First-principles data

Formula, Symmetry, System, Method, Result, observed
Cd2SSe, "Amm2, No. 38", -, rev-vdW-DF2, ρ 6.038 g/cm3; mean distance to the closest neighbouring atom 2.683 Å; a-axis length 3.891 Å; lattice parameter b 3.819 Å; lattice constant c 12.43 Å; average distance from the Cd site to its 5 nearest neighbors 2.743 Å, -
cubic SrSnO3, Pm-3m, -, GGA-PBEsol, ρ 6.316 g/cm3; mean distance to the closest neighbouring atom 2.197 Å; a-axis length 4.059 Å; average distance from the Sn site to its 6 nearest neighbors 2.029 Å, "SrSnO3 (perovskite, Pnma): density 6.434 g/cm³ (from unit-cell volume)"
CoRuGeSi, "P4mm, No. 99", -, GGA-PBEsol, ρ 8.504 g/cm3; mean distance to the closest neighbouring atom 2.368 Å; a-axis length 3.116 Å; lattice constant c 5.245 Å; average distance from the Ru site to its 12 nearest neighbors 2.725 Å, -
BiSb, "Fm-3m, No. 225", -, GGA-PBE, ρ 8.395 g/cm3; mean distance to the closest neighbouring atom 3.198 Å; a-axis length 6.396 Å; shortest interatomic distance involving Bi 3.198 Å, "BiSb (R-3m): density 8.392 g/cm³ (284.15 K, specific gravity of Bi-Sb alloy)"
ZnGeN2, "R3m, No. 160", -, GGA-PBE, ρ 5.753 g/cm3; mean distance to the closest neighbouring atom 1.892 Å; a-axis length 3.224 Å; lattice constant c 15.97 Å, -
BaTaAsO2, "P4/mmm, No. 123", -, r²SCAN, ρ 7.853 g/cm3; mean distance to the closest neighbouring atom 2.365 Å; a-axis length 4.204 Å; lattice constant c 5.086 Å; average distance from the As site to its 2 nearest neighbors 2.543 Å, -
LaScMn2O6, P-3m1, -, GGA-PBEsol, ρ 5.204 g/cm3; mean distance to the closest neighbouring atom 1.973 Å; a-axis length 3.601 Å; lattice constant c 11.07 Å; average distance from the La site to its 6 nearest neighbors 2.355 Å, -
ZrTa2C3, "Cmcm, No. 63", -, GGA-PBEsol, ρ 11.79 g/cm3; mean distance to the closest neighbouring atom 2.225 Å; a-axis length 4.511 Å; lattice parameter b 13.53 Å; lattice constant c 4.514 Å; average distance from the Zr site to its 6 nearest neighbors 2.269 Å, -
Ga3AlN4, R-3m, -, r²SCAN, ρ 6.670 g/cm3; mean distance to the closest neighbouring atom 2.079 Å; a-axis length 2.951 Å; lattice constant c 28.93 Å; average distance from the Ga site to its 6 nearest neighbors 2.100 Å, -
HfSe2, Pa-3, at 2 GPa, PBE+D3(BJ), ρ 8.155 g/cm3; mean distance to the closest neighbouring atom 2.661 Å; shortest interatomic distance involving Hf 2.661 Å, HfSe2 (P-3m1) at ambient pressure: density 7.46 g/cm³
ZrSi2O6, "C222, No. 21", -, r²SCAN, ρ 2.635 g/cm3; mean distance to the closest neighbouring atom 1.652 Å; a-axis length 5.164 Å; lattice parameter b 9.908 Å; lattice constant c 5.995 Å; average distance from the Zr site to its 4 nearest neighbors 1.952 Å, -
SnC, "Imm2, No. 44", -, rev-vdW-DF2, ρ 6.075 g/cm3; mean distance to the closest neighbouring atom 2.023 Å; a-axis length 2.867 Å; lattice parameter b 3.502 Å; lattice constant c 21.35 Å; avg. 1NN shell distance (Sn site) 2.262 Å, -